Calculated properties

We ran hybrid DFT (HSE06) on a neutral N interstitial defect (N_i) in tetragonal CaCo2SiGe (I4mm, tetragonal) (supercell of 25 atoms) and found that its average DOS within approximately ±0.4 eV of the Fermi level is 0.246 states/eV per atom. When Al incorporated on the Pb sublattice (Al_Pb) (site 1 of 2) in monoclinic MgPb4S5 (C2/m, monoclinic) (1-in-12 replacement) is calculated with hybrid DFT (HSE06), the calculated maximum gap around the Fermi energy is 1.057 eV and the calculated energy gap between occupied and unoccupied states is 0.000 eV. We ran DFT (r2SCAN) on tetragonal Zr5Mo (P4/mmm, tetragonal) and found that its E_form is 0.1 eV atom⁻¹. We ran HSE12 on La4CuZn (P4/mmm) and found that its calculated VBM–CBM gap is 0.0 eV. We ran DFT (r2SCAN) on Ca2Cu2PAs (P-6m2) and found that its unit-cell edge length a is 4.087 Å, its c-axis length is 7.918 Å, its ρ is 4.540 g/cc, its ⟨dNN⟩ is 2.593 Å and its shortest nearest-neighbor distance is 2.359 Å. We ran OFR2 on orthorhombic AgAlSnSe4 (Imma, orthorhombic) and found that its strong-absorption onset (α = 10 μm⁻¹) is 1.933 eV, its reflectance at 589 nm is 28.82 %, its index of refraction at 589 nm is 3.230, its k (589 nm) is 0.507, its index of refraction at 193 nm is 1.655 and its k (193 nm) is 2.096. We ran r²SCAN+D3(BJ) on a neutral Mo-on-V antisite (next to 6 S) in Mo2V2S7Se (P3m1) (36-atom cell) and found that its average DOS within approximately ±0.4 eV of the Fermi level is 0.181 states/eV per atom, its spin polarization near the Fermi level is -42.59 %, its total spin magnetic moment of the cell is 4.442 μ_B and its largest local magnetic moment (spin contribution) is 0.960 μ_B. When tetragonal Sr4CaS5 (I4/mmm, tetragonal) is calculated with PET-OMAD-S (machine-learned potential) (remark: without LO-TO splitting), the highest-frequency Γ mode without LO–TO splitting is 289 cm-1. We ran hybrid DFT (HSE06) on W substituting for Hf in HfNi2ZnAl4 (I4/mmm) (1 in 4) and found that its average DOS within approximately ±0.4 eV of the Fermi level is 0.237 states/eV per atom. When the orthorhombic TaMo (110) surface (Pmmm, orthorhombic) (11.7 Å slab) is calculated with DFT (r2SCAN), the ⟨dNN⟩ is 2.662 Å, the distance between the top and bottom atomic planes of the slab is 10.21 Å and the shortest nearest-neighbor distance is 2.559 Å. When the cubic K2NaIrH6 (110) surface (Fm-3m, cubic) (11.3 Å slab) is calculated with hybrid DFT (HSE06), the γ_surf is 0.4 J m⁻². When neutral antisite Cu on the Ag sublattice (Cu_Ag) (site 1 of 3) in tetragonal Ag3CuIn8 (P422, tetragonal) (24-atom supercell, referenced to the pure elements) is calculated with PET-OMAD-S (machine-learned potential), the formation enthalpy is 0.1 eV. We ran PBEsol+SOC on the NiAs-type IrSn (110) surface (10.4 Å slab) and found that its average DOS within approximately ±0.2 eV of the Fermi level is 0.491 states/eV per atom. When B incorporated on the C sublattice (B_C) (site 2 of 3) in orthorhombic Mo4C3Si (Pmm2, orthorhombic) (doped with 8.33% boron) is calculated with r²SCAN+SOC, the average DOS within approximately ±0.4 eV of the Fermi level is 0.383 states/eV per atom. When MgCu2In2S5 (Cm) is calculated with DFT (r2SCAN), the volume per atom is 21 Å³ per atom. We ran HSE03 on the tetragonal Cd5SeTe4 (100) surface (I-4m2, tetragonal) (9.1 Å slab) and found that its electron affinity is 3.8 eV. We ran hybrid DFT (HSE06) on orthorhombic Al2InSb3 (Cmc21, orthorhombic) and found that its E_form is -0.3 eV atom⁻¹. When the (11-20) surface of MgZn2N2 (P-3m1) (6.6 Å film) is calculated with DFT (PBEsol), the electron affinity is 3.8 eV. We ran DFT (PBEsol) on the (100) surface of GdPdSb2 (P4/nmm) (8.8 Å film) and found that its total magnetic moment per atom is 1.7 μB per atom. We ran DFT (PBEsol) on monoclinic Sn2GeTeSe3 (Cm, monoclinic) and found that its average distance from Te to its 4 nearest neighbors is 2.959 Å and its average distance from Se to its 4 nearest neighbors is 2.820 Å. We ran DFT (PBEsol) on a neutral H interstitial defect (H_i) in monoclinic YWO4 (C2/c, monoclinic) (24-atom supercell, referenced to the pure elements) and found that its formation enthalpy is 0.2 eV. As measured, GaSb (F-43m) has a band gap of 0.72 eV (sphalerite, at Γ). We ran hybrid DFT (HSE06) on zinc-blende GaSb (F-43m) and found that its calculated maximum gap around the Fermi energy is 0.753 eV and its calculated energy gap between occupied and unoccupied states is 0.753 eV. We ran hybrid DFT (HSE06) on rhombohedral In5NAs3Sb (R3m, rhombohedral) and found that its calculated VBM–CBM gap is 0.0 eV. When orthorhombic Au13Cu3 (Amm2, orthorhombic) is calculated with optB88-vdW (remark: doubtful), the average DOS within approximately ±0.4 eV of the Fermi level is 0.275 states/eV per atom.